Simulation summary

Formula & Symmetry & System & Functional & Result \\
\hline
ordered Rb$_{0.5}$Na$_{0.5}$MgSb & P4mm & - & PET-OMat-S (machine-learned potential) & single-crystal elastic constant C44 7.19 GPa; Hill-averaged Poisson ratio 0.239; polycrystalline longitudinal sound velocity 2.889 km s⁻¹; speed of sound (shear waves, polycrystal) 1.691 km s⁻¹; Debye temperature from elastic constants 173.8 K \\
GaIrRuV & F-43m & - & hybrid DFT (HSE06) & single-crystal elastic constant C44 161.1 GPa; largest local magnetic moment (spin contribution) 1.208 μB; Hill-averaged Poisson ratio 0.270; polycrystalline longitudinal sound velocity 6.058 km s⁻¹; speed of sound (shear waves, polycrystal) 3.399 km s⁻¹; Debye temperature from elastic constants 473.2 K \\
B2NP & P3m1 & - & DFT-PBEsol & single-crystal elastic constant C44 166.8 GPa; Hill-averaged Poisson ratio 0.165; Vickers hardness H$_{V}$ from an empirical formula 28.81 GPa; polycrystalline longitudinal sound velocity 12.23 km s⁻¹; speed of sound (shear waves, polycrystal) 7.745 km s⁻¹; Debye temperature from elastic constants 1234 K \\
GaNb$_{2}$Sb$_{3}$ & P-4m2 & - & PET-OMAD-S (machine-learned potential) & single-crystal elastic constant C44 75.54 GPa; Hill-averaged Poisson ratio 0.249; polycrystalline longitudinal sound velocity 4.976 km s⁻¹; speed of sound (shear waves, polycrystal) 2.877 km s⁻¹; Debye temperature from elastic constants 350.5 K \\
BaO$_6$SnW & P312, no. 149 & - & MACE-MPA-0 (machine-learned potential) & single-crystal elastic constant C44 28.67 GPa; Hill-averaged Poisson ratio 0.306; polycrystalline longitudinal sound velocity 4.655 km s⁻¹; speed of sound (shear waves, polycrystal) 2.461 km s⁻¹; Debye temperature from elastic constants 321.4 K \\
ordered Ca$_{0.25}$Sr$_{0.75}$S & P4/mmm & - & SevenNet-l3i5 (machine-learned potential) & single-crystal elastic constant C44 22.47 GPa; Hill-averaged Poisson ratio 0.264; polycrystalline longitudinal sound velocity 5.120 km s⁻¹; speed of sound (shear waves, polycrystal) 2.899 km s⁻¹; Debye temperature from elastic constants 320.7 K \\
AlHg$_{2}$CuSe$_{4}$ & I-4 & - & DFT-PBEsol & single-crystal elastic constant C44 28.69 GPa; Hill-averaged Poisson ratio 0.349; polycrystalline longitudinal sound velocity 3.604 km s⁻¹; speed of sound (shear waves, polycrystal) 1.737 km s⁻¹; Debye temperature from elastic constants 199.5 K \\
RuWVC & P-6m2 & - & SevenNet-l3i5 (machine-learned potential) & single-crystal elastic constant C44 45.13 GPa; Hill-averaged Poisson ratio 0.404; polycrystalline longitudinal sound velocity 5.495 km s⁻¹; speed of sound (shear waves, polycrystal) 2.201 km s⁻¹; Debye temperature from elastic constants 321.1 K \\
SnCu$_{2}$BeTe$_{4}$ & I-4 & - & MACE-MPA-0 (machine-learned potential) & single-crystal elastic constant C44 28.55 GPa; Hill-averaged Poisson ratio 0.305; polycrystalline longitudinal sound velocity 3.666 km s⁻¹; speed of sound (shear waves, polycrystal) 1.943 km s⁻¹; Debye temperature from elastic constants 213.4 K \\
CaMg2N2O8 & P-3 & - & MACE-MPA-0 (machine-learned potential) & single-crystal elastic constant C44 15.42 GPa; Hill-averaged Poisson ratio 0.356; polycrystalline longitudinal sound velocity 6.355 km s⁻¹; speed of sound (shear waves, polycrystal) 3.002 km s⁻¹; Debye temperature from elastic constants 434.5 K \\
ordered HfTa$_{0.5}$Nb$_{1.5}$N$_{3}$ & R32 & - & SevenNet-l3i5 (machine-learned potential) & single-crystal elastic constant C44 119.8 GPa; Hill-averaged Poisson ratio 0.295; polycrystalline longitudinal sound velocity 6.308 km s⁻¹; speed of sound (shear waves, polycrystal) 3.404 km s⁻¹; Debye temperature from elastic constants 505.9 K \\
ordered Mg$_{0.375}$Cd$_{0.625}$S$_{0.625}$Te$_{0.375}$ & P3m1 & - & PET-OMat-S (machine-learned potential) & single-crystal elastic constant C44 11.97 GPa; Hill-averaged Poisson ratio 0.357; polycrystalline longitudinal sound velocity 3.827 km s⁻¹; speed of sound (shear waves, polycrystal) 1.805 km s⁻¹; Debye temperature from elastic constants 197.6 K \\
ZrWAlC & P-3m1 & - & MACE-MPA-0 (machine-learned potential) & single-crystal elastic constant C44 91.98 GPa; Hill-averaged Poisson ratio 0.267; polycrystalline longitudinal sound velocity 5.235 km s⁻¹; speed of sound (shear waves, polycrystal) 2.950 km s⁻¹; Debye temperature from elastic constants 395.6 K \\
HfRb$_{2}$Br$_{6}$ & I4/m & - & PET-OMat-S (machine-learned potential) & single-crystal elastic constant C44 2.86 GPa; Hill-averaged Poisson ratio 0.330; polycrystalline longitudinal sound velocity 1.627 km s⁻¹; speed of sound (shear waves, polycrystal) 0.820 km s⁻¹; Debye temperature from elastic constants 81.92 K \\
MgCuRhSc & F-43m & - & hybrid DFT (HSE06) & single-crystal elastic constant C44 46.80 GPa; Hill-averaged Poisson ratio 0.356; polycrystalline longitudinal sound velocity 4.971 km s⁻¹; speed of sound (shear waves, polycrystal) 2.350 km s⁻¹; Debye temperature from elastic constants 312.1 K \\
SnAg$_{2}$Sb & R3m & - & MACE-MPA-0 (machine-learned potential) & single-crystal elastic constant C44 14.01 GPa; Hill-averaged Poisson ratio 0.447; polycrystalline longitudinal sound velocity 2.739 km s⁻¹; speed of sound (shear waves, polycrystal) 0.849 km s⁻¹; Debye temperature from elastic constants 98.18 K \\
MgZrIrMn & F-43m & - & HISS & single-crystal elastic constant C44 99.00 GPa; largest local magnetic moment (spin contribution) 4.448 μB; Hill-averaged Poisson ratio 0.292 \\
CdAs$_{2}$ (cadmium diarsenide) & I4$_{1}$22 & at 1.5 GPa & PET-OMAD-S (machine-learned potential) & single-crystal elastic constant C44 31.04 GPa; Hill-averaged Poisson ratio 0.329 \\
ordered Ta$_{1.5}$Nb$_{0.5}$VC$_{3}$ & P3m1 & - & PET-OMAD-S (machine-learned potential) & single-crystal elastic constant C44 200.8 GPa; Hill-averaged Poisson ratio 0.265; polycrystalline longitudinal sound velocity 6.862 km s⁻¹; speed of sound (shear waves, polycrystal) 3.878 km s⁻¹; Debye temperature from elastic constants 591.2 K \\
ordered In$_{0.8}$Ga$_{0.2}$P$_{0.6}$As$_{0.4}$ & R3m & - & DFT-PBEsol & single-crystal elastic constant C44 27.92 GPa; Hill-averaged Poisson ratio 0.289; Vickers hardness H$_{V}$ from an empirical formula 4.706 GPa; polycrystalline longitudinal sound velocity 4.565 km s⁻¹; speed of sound (shear waves, polycrystal) 2.486 km s⁻¹; Debye temperature from elastic constants 280.8 K \\
ordered ZnS$_{0.25}$Se$_{0.25}$Te$_{0.5}$ & R3m & - & PET-OMat-S (machine-learned potential) & single-crystal elastic constant C44 21.36 GPa; Hill-averaged Poisson ratio 0.289; polycrystalline longitudinal sound velocity 4.027 km s⁻¹; speed of sound (shear waves, polycrystal) 2.193 km s⁻¹; Debye temperature from elastic constants 247.0 K \\
Cd$_{3}$Hg$_{3}$S$_{5}$Se & P3m1 & - & DFT-PBEsol & single-crystal elastic constant C44 13.73 GPa; Hill-averaged Poisson ratio 0.376; polycrystalline longitudinal sound velocity 3.538 km s⁻¹; speed of sound (shear waves, polycrystal) 1.577 km s⁻¹; Debye temperature from elastic constants 179.8 K \\
Mg$_{3}$Hg$_{4}$Se$_{2}$Te$_{5}$ & R3m & - & PET-OMat-S (machine-learned potential) & single-crystal elastic constant C44 10.32 GPa; Hill-averaged Poisson ratio 0.342; polycrystalline longitudinal sound velocity 2.995 km s⁻¹; speed of sound (shear waves, polycrystal) 1.468 km s⁻¹; Debye temperature from elastic constants 151.7 K \\
Rh2ZnGe & P4/mmm & - & MACE-MPA-0 (machine-learned potential) & single-crystal elastic constant C44 54.13 GPa; Hill-averaged Poisson ratio 0.358; polycrystalline longitudinal sound velocity 4.919 km s⁻¹; speed of sound (shear waves, polycrystal) 2.313 km s⁻¹; Debye temperature from elastic constants 322.6 K \\